First-principles data

copper magnesium indium selenide CuMg$_{2}$InSe$_{4}$ [Cm]
functional: r2SCAN+rVV10
bulk modulus: 55 GPa